Computed values

Zr<sub>5</sub>Te [C2/m, #12] by DFT-r2SCAN => average volume of zirconium atoms by Bader partitioning 21.4 Å³, average volume of tellurium atoms by Bader partitioning 30.5 Å³
Am<sub>2</sub>Bi [I4/mmm, #139] by r2SCAN+rVV10 => average volume of americium atoms by Bader partitioning 27.4 Å³, average volume of bismuth atoms by Bader partitioning 41.6 Å³
La<sub>2</sub>ScRh<sub>4</sub>Si<sub>3</sub> [P-4m2, #115] by DFT-r2SCAN => average volume of lanthanum atoms by Bader partitioning 20.6 Å³, average volume of scandium atoms by Bader partitioning 10.8 Å³, average volume of rhodium atoms by Bader partitioning 21.1 Å³, average volume of silicon atoms by Bader partitioning 15.7 Å³
Y3RhSi3 [Pnma] by DFT-r2SCAN => average volume of yttrium atoms by Bader partitioning 15.9 Å³, average volume of rhodium atoms by Bader partitioning 23.6 Å³, average volume of silicon atoms by Bader partitioning 22.8 Å³
NaMn(SCN)3·3H2O [P-3] by r2SCAN+rVV10 => average volume of sulfur atoms by Bader partitioning 27.1 Å³
Cu<sub>2</sub>MnTi<sub>3</sub>(PO<sub>4</sub>)<sub>6</sub> [P1, #1] by r2SCAN+U => average volume of copper atoms by Bader partitioning 12.3 Å³, average volume of manganese atoms by Bader partitioning 7.7 Å³, average volume of titanium atoms by Bader partitioning 6.7 Å³, average volume of phosphorus atoms by Bader partitioning 2.8 Å³, average volume of oxygen atoms by Bader partitioning 15.2 Å³
MgScGaS<sub>4</sub> [Pnma, #62] by DFT-r2SCAN => average volume of magnesium atoms by Bader partitioning 6.0 Å³, average volume of scandium atoms by Bader partitioning 10.0 Å³, average volume of gallium atoms by Bader partitioning 12.3 Å³, average volume of sulfur atoms by Bader partitioning 29.4 Å³
CoSbS<sub>3</sub> [Pnma, #62] by DFT-r2SCAN => average volume of cobalt atoms by Bader partitioning 9.5 Å³, average volume of antimony atoms by Bader partitioning 20.8 Å³, average volume of sulfur atoms by Bader partitioning 21.4 Å³
Ag4BrCl2F [Pmn21] by r2SCAN+rVV10 => average volume of silver atoms by Bader partitioning 19.8 Å³, average volume of bromine atoms by Bader partitioning 29.3 Å³, average volume of chlorine atoms by Bader partitioning 22.8 Å³, average volume of fluorine atoms by Bader partitioning 13.7 Å³
Ti<sub>5</sub>NbPt<sub>6</sub> [Cmmm, #65] by DFT-r2SCAN => average volume of titanium atoms by Bader partitioning 9.8 Å³, average volume of niobium atoms by Bader partitioning 13.8 Å³, average volume of platinum atoms by Bader partitioning 20.5 Å³
La<sub>2</sub>MgNbO<sub>6</sub> [P2<sub>1</sub>/c, #14] by DFT-r2SCAN => average volume of lanthanum atoms by Bader partitioning 17.8 Å³, average volume of magnesium atoms by Bader partitioning 4.5 Å³, average volume of niobium atoms by Bader partitioning 9.8 Å³, average volume of oxygen atoms by Bader partitioning 13.1 Å³
MnNi<sub>5</sub>As [P4/mmm, #123] by DFT-r2SCAN => average volume of manganese atoms by Bader partitioning 10.3 Å³, average volume of nickel atoms by Bader partitioning 11.8 Å³, average volume of arsenic atoms by Bader partitioning 14.9 Å³
ScMnNiP<sub>2</sub> [I-4m2, #119] by DFT-r2SCAN => average volume of scandium atoms by Bader partitioning 10.8 Å³, average volume of manganese atoms by Bader partitioning 10.8 Å³, average volume of nickel atoms by Bader partitioning 11.8 Å³, average volume of phosphorus atoms by Bader partitioning 17.2 Å³
Ba<sub>2</sub>Pd<sub>3</sub>Si<sub>5</sub> [Ibam, #72] by DFT-r2SCAN => average volume of barium atoms by Bader partitioning 23.6 Å³, average volume of palladium atoms by Bader partitioning 21.0 Å³, average volume of silicon atoms by Bader partitioning 17.7 Å³
LaMg<sub>2</sub>In<sub>2</sub> [P4/nmm, #129] by DFT-r2SCAN => average volume of lanthanum atoms by Bader partitioning 27.8 Å³, average volume of magnesium atoms by Bader partitioning 8.5 Å³, average volume of indium atoms by Bader partitioning 43.5 Å³
Sc2CuAuSn2 [Pm] by DFT-r2SCAN => average volume of scandium atoms by Bader partitioning 12.0 Å³, average volume of copper atoms by Bader partitioning 19.2 Å³, average volume of gold atoms by Bader partitioning 28.2 Å³, average volume of tin atoms by Bader partitioning 28.0 Å³